stishovite (silicon dioxide), (110) slab, slab thickness = 8.9 Å by HSE06 → electron affinity 3.32 eV [experimental value: SiO2 (amorphous): electron affinity = 0.9 eV (298 K)]
In2PAs [Pmn21], (100) surface, 10.6 Å film by r2SCAN → electron affinity 4.03 eV
PbCs₂SbH [P2₁/m], (010) slab, slab thickness = 13.9 Å by HSE06 (remark: doubtful: the run may have ended in a false, metastable or unconverged electronic or spin state) → electron affinity 2.03 eV
zinc blende beryllium polonide, (110) slab, slab thickness = 10.3 Å by LAK → electron affinity 3.12 eV
Tl2TiO3 [Pnma], (100) surface, 18.9 Å film by HSE06 → electron affinity 2.38 eV
KCN [Pmmn], (001) surface, 15.8 Å film by r2SCAN+rVV10 → electron affinity 1.57 eV
PbAg₂Br₄ [C2/m], (110) slab, slab thickness = 4.2 Å by SG4 → electron affinity 4.42 eV
Ga2Al3P4As [Imm2], (010) surface, 3.9 Å film by rSCAN → electron affinity 3.72 eV
Cs2PbF2Cl2 [I4/mmm], (100) surface, 9.7 Å film by N12-SX → electron affinity 1.12 eV
In₄CdP₄Se [R3m], (112̄0) slab, slab thickness = 4.2 Å by r2SCAN → electron affinity 3.53 eV
HfS₂Br₂, Te replacing S (site 2 of 2) in a sheet, on 1 of 12 sublattice sites by LDA → electron affinity 4.61 eV
GaInAs₂, thin (110)-oriented layer, ca. 8 Å thick by r2SCAN → electron affinity 3.84 eV
PdGeS₃, two-dimensional (2D) nanosheet by HSE06 (remark: doubtful: this method may have relaxed the cell to another structure than the given one) → electron affinity 4.27 eV
UTi2O6 [C2/m], (110) surface, 3.4 Å film by HISS → electron affinity 3.16 eV
vanadium sesquisulfide [R3̄c], (101̄1) slab, slab thickness = 7.0 Å by r2SCAN (remark: doubtful) → electron affinity 5.35 eV
GaCuOS [P2₁/c], (110) slab, slab thickness = 8.9 Å by r2SCAN → electron affinity 3.93 eV
Pb₅S₃Te₂ [R3̄m], (010) slab, slab thickness = 8.7 Å by LDA → electron affinity 3.85 eV
ScAgTe2 [P-3m1], (10-10) surface, 10.8 Å film by r2SCAN → electron affinity 4.58 eV
GaBNP [C2/m], two-dimensional (2D) nanosheet, 5 ML by LDA → electron affinity 4.43 eV
Sn2GeSi [Ama2], (010) surface, 12.1 Å film, hydrogen-capped by SG4 → electron affinity 4.06 eV
BeGeN2 [Pna21], (100) surface, 7.7 Å film by PBEsol → electron affinity 4.20 eV
W2S3Se [Cm], sheet, 1 layer by LDA (remark: doubtful) → electron affinity 4.21 eV
TaAgSrS₄ [P2₁/m], (100) slab, slab thickness = 11.8 Å by r2SCAN+D3(BJ)-ATM+SOC → electron affinity 4.01 eV
H₄NI phase III, two-dimensional (2D) nanosheet, layer count 1 by HSE06+D3 → electron affinity 2.00 eV
GaBiO₃ [Pnma], (100) slab, slab thickness = 8.4 Å by PBEsol → electron affinity 3.42 eV
Ga₂BP₃ [P3m1], (112̄0) slab, slab thickness = 7.3 Å by PBEsol → electron affinity 4.52 eV
MgHN [Ama2], (110) surface, 5.3 Å film by HSE06 → electron affinity 2.26 eV
Ag2CdGeSe2Te2 [Fmm2], (110) surface, 9.2 Å film by LDA → electron affinity 4.53 eV
CsLuTe2 [P63/mmc], (11-20) surface, 8.8 Å film by HSE06 → electron affinity 2.07 eV
VCa₃N₃ [Cmcm], (001) slab, slab thickness = 12.5 Å by LDA → electron affinity 2.12 eV
potassium dititanate [C2/m], (010) slab, slab thickness = 5.7 Å by r2SCAN → electron affinity 1.58 eV
Ga₂In₃P₅ [C2], (100) slab, slab thickness = 4.5 Å by r2SCAN → electron affinity 4.38 eV